Compound	Space group	Functional	Result
Cu2VO3(AsO4)	Cc, monoclinic	r2SCAN+U	E_f -1.51 eV atom⁻¹
InAl2P3	Cmc2_1, orthorhombic	G0W0@r2SCAN (with r2SCAN's spin-orbit coupling added)	calculated lowest direct G₀W₀ quasiparticle gap including SOC 2.95 eV; calculated direct QP gap minus fundamental QP gap (G_0W_0, SOC included) 0.19 eV